Computed values

ordered Sn$_{0.5}$Si$_{0.5}$O$_2$ (Pc) (+2% biaxial strain in the (001) plane, other dimensions held) was studied in TPSS (remark: doubtful), where its hole mass (harmonic mean over directions) equals 4.041 m_e.